Calculated properties

r²SCAN+rVV10 predicts that the reaction RuO4 → RuO3* + O* at a full inhibitor layer of butanethiol (bound by BuSH → C4H9S* + ½ H2; 6.1 per nm²) on bare Cu(111) surface (1.48 nm² cell) (remark: not checked against measurements; from a constrained structure, not a true saddle; includes a rearrangement of the surface; the inhibitors move aside, over an unknown barrier; the top may be a constrained point on the way into the layer) has a transition-state energy (relative to the separated reactants) of 0.26 eV and a shift of the transition-state energy by the inhibitor (inhibited less uninhibited surface, each at its best site) of 3.07 eV.
hybrid DFT (HSE06) predicts that a Na interstitial (Na_{i}) in hexagonal MoSi2 (remark: the guest may have taken a host atom's site; this charge state isn't settled) has a distance from the Na atom to its nearest neighbour, Si (charge -1) of 2.30 Å.
transition-state theory on HSE06-D3(BJ)//r²SCAN+rVV10 gives the reaction O-[C4H12NSi]* + RuCp2 → O-Ru(C5H5)* + [C4H12NSi]C5H5 (RuCp2 = bis(cyclopentadienyl)ruthenium) at a full inhibitor layer of bis(dimethylamino)dimethylsilane (bound by SiMe2(NMe2)2 + H* → SiC4H12N* + C2H7N; 2.1 per nm²) on amorphous SiO2 film surface with an areal OH density of 4.1/nm² (1.45 nm² cell, gas at 10 Pa) (remark: not checked against measurements; a higher saddle may lie on the way; from a constrained structure, not a true saddle; one patch of a glass that a learned potential made; the slab has a lower form; with estimated vibrations) a log10 of the rate constant of the reaction from the adsorbed state in s⁻¹ (250 °C) of -31.8.
RPBE//r²SCAN+rVV10 gives the removal of one surface atom as PtO2(g) on O/Pt(111) with 7.5 O atoms nm⁻² adsorbed on the originally clean surface (0.80 nm² cell) (remark: not checked against measurements; a rebuilt layer, which a real surface needn't reach; an upper bound) a removal energy (at the easiest site found, with any ligands taken from the surface) of 2.57 eV.